According to r²SCAN, a carbon-for-oxygen substitution paired with hydrogen in an interstitial position in alpha-quartz SiO2 (P3_221) (remark: the host may rearrange around C_O–H_i(-3); C_O–H_i(-3) may not be converged; at or just beyond a band edge in HSE06) has a transition level above valence band (-1/-3) of 7.24 eV.

At the r2SCAN+rVV10 with HSE06 band edges level, an aluminum-for-tin substitution in Cs2CdSn3Se8 (P2_12_12_1) (Wyck. 4a, frac. coords. 0.23 0.43 0.98) (remark: further charges may be stable) shows a zero phonon line (electron capture at charge 0) of 1.27 eV, a relaxation energy (electron capture at charge 0) of 0.61 eV, a mean phonon energy (electron capture at charge 0) of 20 meV, a lower bound on the Huang Rhys factor (electron capture at charge 0) of 30.2, a classical barrier to nonradiative capture (electron capture at charge 0) of 0.18 eV and an emission peak if radiative (electron capture at charge 0) of 0.66 eV.